LuPaO₄ (lutetium protactinium oxide) in R3̄m, no. 166 | r2SCAN | shear modulus: 96 GPa | Young's modulus: 249 GPa